Computed values

optB86b-vdW on r2SCAN geometries gives Ir migration by the vacancy mechanism in TiB2 (P6/mmm) (on Ti's site, paired with a vacancy of Ti) (remark: not checked against measurements; may not be converged with the cell's size) a solute–vacancy binding energy (positive = attractive) of 0.87 eV.
r2SCAN gives O on As's site next to O on As's site in zinc-blende GaAs (F-43m) (charge +2, C2v symmetry, local vibrational mode: the 5th highest of 6, shared by the defect's O and O) a vibration angle from a ⟨111⟩ direction for the other defect O atom of 7 degrees.
DD-r2SCAN gives S on N's site next to a vacancy of N in wurtzite GaN (P63mc) (net spin 1 μB at charge +1 and 0 μB at charge 0) a (+1/0) thermodynamic transition level above the valence band edge of 2.79 eV and a (+1/0) thermodynamic transition level below the conduction band edge of 0.90 eV.
r2SCAN on HSE06 geometries gives O at an interstitial site adjacent to Sc replacing Si in 4H-SiC (4H polytype, charge +1, spin 1, on the quasi-cubic site of Si, about C1 symmetry, nucleus: Si with 1 O at 1.68 Å and 3 C at 1.84 to 1.86 Å, 2.63 Å from the atom with the most spin) (remark: the ground state is unsure) a spin density integrated over the atom's Voronoi cell of 0.013 electrons.
ωB97X-D3(BJ) gives the transition state of the gas-phase ligand exchange Cu(P(CH3)3)(acac) + AlCl3 → Cu(P(CH3)3)Cl + Al(acac)Cl2 (singlet path; acac: acetylacetonate) an imaginary frequency magnitude of 106 1/cm and a Σq_Hirshfeld (atoms of reactant 1) of 0.42 e.
r2SCAN gives a Zn atom (bonded to 4 O; 3.17 Å from the defect) at an O vacancy holding one H (charge +1; as H on metal; the missing O was bonded to 1 In and 3 Zn; nearest metals Zn at 1.7 Å, Zn at 2.2 Å, In at 2.2 Å, Zn at 2.5 Å and Zn at 3.2 Å) in non-crystalline In-Zn oxide of metal composition In:Zn = 1:3 (remark: not checked against measurements; a learned potential made the glass; without the cell's charged background, about 0.2 eV higher per unit of positive charge; with the core hole its sign may differ) an initial-state contribution to the Zn 1s binding energy shift from the average over Zn atoms in the defect-free film of -0.17 eV and a Zn 1s binding energy shift in the initial-state approximation, relative to the same atom without the defect of -0.11 eV.
r2SCAN+rVV10 gives Ge(110), with one H on each top Ge atom, after replacing 8.8 H per nm² by Br (1.36 nm² cell) (remark: a rebuilt layer, which a real surface needn't reach; this method missed its lab check on level shifts) a VBM of the upper half of the slab vs. vacuum of -5.86 eV and a lowest unoccupied eigenvalue of the upper half of the slab, aligned to the vacuum level of -4.99 eV.
r2SCAN+rVV10 gives a bilayer of GaSe-type In2SeTe (Te-In-In-Se from the bottom) on GaSe-type In2SeTe (Se-In-In-Te from the bottom) midway between AbbA BccB and AbbA CaaC stacking (sites lettered from the bottom, anions in capitals) (remark: not checked against measurements) a relative energy with respect to AbbA BccB stacking of 18.95 meV per unit cell and a distance from the top atomic plane of the lower layer to the bottom atomic plane of the upper layer of 3.574 Å.